crystal	system	method	remark	ΔBE(In 3d) relative to the In mean in the defect-free film [eV]
amorphous-phase In₂O₃	In atom (with a share of the trapped electrons; neighbours O at 2.08, 2.13, 2.17 and 2.59 Å; nearest metal In at 2.89 Å; 1.43 Å from the defect) at an O vacancy holding one H (charge -1; as H on metal; the missing O was bonded to 3 In; nearest metals In at 1.4 Å, In at 1.9 Å, In at 2.3 Å, In at 3.1 Å and In at 3.8 Å)	HSE06 ΔSCF on r2SCAN geometries	not checked against measurements; a learned potential made the glass; metals trap two of the electrons, and in HSE06 such forms are almost never as stable as charge +1; without the cell's charged background, about 0.2 eV higher per unit of positive charge	-0.08
a-InGaZnO₄ model prepared by cooling at 270 K/ps	In atom (neighbours O at 2.01, 2.13, 2.15 and 2.20 Å; H at 1.88 Å; nearest metal Ga at 3.07 Å; 1.88 Å from the defect) at an O vacancy holding one H (charge -1; as H on metal; the missing O was bonded to 2 In and 1 Zn; nearest metals In at 1.9 Å, In at 2.0 Å, In at 2.6 Å, Ga at 3.2 Å and Ga at 3.3 Å)	LAK ΔSCF on r2SCAN geometries	not checked against measurements; a learned potential made the glass; metals trap two of the electrons, and in HSE06 such forms are almost never as stable as charge +1; includes a lasting rearrangement of the glass; without the cell's charged background, about 0.2 eV higher per unit of positive charge	0.04